DFT results

| Formula | Symmetry | Case | Functional | Remark | ΔE<sub>rxn</sub> per atom removed (overall reaction) [eV] |
|---|---|---|---|---|---|
| Cu(s) | Fm-3m | etch reaction Cu(s) + CH3COOH(g) → Cu(CH3COO)(g) + 0.5 H2(g) | rev-vdW-DF2//r²SCAN+rVV10 | only r2SCAN+rVV10 has a lab check's verdict | 2.81 |
| HfF<sub>4</sub> surface with (100) orientation | - | reaction Hf* + 4 F* + 3 Sn(acac)2(g) → Hf vacancy + HfF(acac)3(g) + 3 SnF(acac)(g) at a top Hf atom (originally bonded to 6 F), lateral cell area of 1.52 nm² | ωB97M-V//r²SCAN+rVV10 | r2SCAN+rVV10 missed its lab check on which materials etch | 2.68 |
| bare MgO(100) surface | - | reaction Mg* + 2 Hhfac(g) → Mg vacancy holding 2 H + Mg(hfac)2(g) at a top Mg atom (originally bonded to 5 O), lateral cell area of 1.41 nm² | ωB97M-V//r²SCAN+rVV10 | r2SCAN+rVV10 missed its lab check on which materials etch | -0.38 |
| fluorine-terminated m-ZrO<sub>2</sub>(-111) with a F surface density of 18.0 nm⁻² | - | reaction Zr* + 4 F* + 2 Zn(C2H5)2(g) → Zr vacancy + ZrF2(C2H5)2(g) + 2 ZnF(C2H5)(g) at a top Zr atom (originally bonded to already come out onto the surface, 6.4 Å from its site, and has 6 F), surface: rebuilt, cell area: 1.33 nm² | rev-vdW-DF2//r²SCAN+rVV10 | r2SCAN+rVV10 missed its lab check on which materials etch; the surface has many rebuilt forms, and lower ones may exist; the surface is metastable, as it has a lower form | 4.38 |
| CoCl<sub>2</sub> surface with (10-14) orientation | - | reaction Co* + 2 Cl* + H(Me2amd)(g) → Co vacancy + CoCl(Me2amd)(g) + HCl(g) (Me2amd = N,N'-dimethylacetamidinate) at a top Co atom (originally bonded to 5 Cl), lateral cell area of 1.49 nm² | ωB97M-V//r²SCAN+rVV10 | r2SCAN+rVV10 missed its lab check on which materials etch | 3.23 |
| LaCl3(10-10) | - | reaction La* + 3 Cl* + CH3COOH(g) → La vacancy + LaCl2(CH3COO)(g) + HCl(g) at a top La atom (originally bonded to 8 Cl), 1.96 nm² cell | rev-vdW-DF2//r²SCAN+rVV10 | r2SCAN+rVV10 missed its lab check on which materials etch | 4.20 |
| β-ZrF<sub>4</sub>(100) decorated with a single ZrF<sub>4</sub> unit | - | reaction Zr* + 4 F* + Ga(NMe2)3(g) → ZrF3(NMe2)(g) + GaF(NMe2)2(g) at the added Zr atom (originally bonded to 6 F), lateral cell area of 1.54 nm² | RPBE//r²SCAN+rVV10 | r2SCAN+rVV10 missed its lab check on which materials etch | 0.08 |
| fluorine-passivated wurtzite ZnO(10-10) with 11.9 fluorine atoms per nm² | - | reaction Zn* + 2 F* + 2 H2O(g) → Zn vacancy + Zn(OH)2(g) + 2 HF(g) at a top Zn atom (originally bonded to 4 F and 1 O), lateral cell area of 1.34 nm² | r²SCAN+rVV10 | this method missed its lab check on which materials etch; the surface is metastable, as it has a lower form | 3.38 |